Within r2SCAN+rVV10, CuAlTe2 (space group I-42d) is found to have a nearest neighbours (Cu–Te) of 2.57 Å and a nearest neighbours (Al–Te) of 2.63 Å. Within r2SCAN, LaLuO3 (space group Pnma) is found to have a nearest neighbours (Lu–O) of 2.20 Å and a nearest neighbours (La–O) of 2.37 Å. triclinic V8O15 (vanadium oxide) (space group #2) was studied in r2SCAN, where its nearest neighbours (V–O) equals 1.72 Å. Within r2SCAN+rVV10, Ca2Br3Cl (space group P-3m1) is found to have a nearest neighbours (Ca–Cl) of 2.76 Å and a nearest neighbours (Ca–Br) of 2.88 Å. Within r2SCAN, triclinic Bi4O7 (bismuth oxide) (space group #2) is found to have a nearest neighbours (Bi–O) of 2.06 Å. U2Fe3IrP4 (space group P-4m2) was studied in r2SCAN, where its nearest neighbours (Fe–P) equals 2.19 Å, its nearest neighbours (Ir–P) equals 2.37 Å and its nearest neighbours (U–P) equals 2.91 Å. kyawthuite (BiSbO4) was studied in r2SCAN, where its nearest neighbours (Sb–O) equals 1.97 Å and its nearest neighbours (Bi–O) equals 2.15 Å. Within r2SCAN, YPt2Sn (space group P63/mmc) is found to have a nearest neighbours (Pt–Sn) of 2.73 Å and a nearest neighbours (Y–Pt) of 3.00 Å. ScS (space group P63/mmc) was studied in r2SCAN, where its nearest neighbours (Sc–S) equals 2.55 Å. Within r2SCAN+rVV10, trigonal GeAt2 (space group #164) is found to have a nearest neighbours (Ge–At) of 3.08 Å. Within r2SCAN, spinel Cu2GeO4 is found to have a nearest neighbours (Ge–O) of 1.77 Å and a nearest neighbours (Cu–O) of 1.94 Å. monoclinic Ta2VTe6 (tantalum vanadium telluride) (space group #12) was studied in r2SCAN+rVV10, where its nearest neighbours (Ta–Te) equals 2.65 Å and its nearest neighbours (V–Te) equals 2.78 Å. Within r2SCAN+U, orthorhombic MgNi2O5 (space group #63) is found to have a nearest neighbours (O–O) of 1.33 Å, a nearest neighbours (Ni–O) of 1.90 Å and a nearest neighbours (Mg–O) of 1.96 Å. orthorhombic ScCe3O4Br4 (space group #38) was studied in r2SCAN+rVV10, where its nearest neighbours (Sc–O) equals 2.05 Å, its nearest neighbours (Ce–O) equals 2.34 Å and its nearest neighbours (Ce–Br) equals 3.15 Å. Within r2SCAN+rVV10, Pt2Te (space group Cmcm) is found to have a nearest neighbours (Pt–Te) of 2.59 Å. Within r2SCAN, cubic Sr4Ir6O19 (strontium iridium oxide) (space group #197) is found to have a nearest neighbours (Ir–O) of 1.92 Å and a nearest neighbours (Sr–O) of 2.39 Å.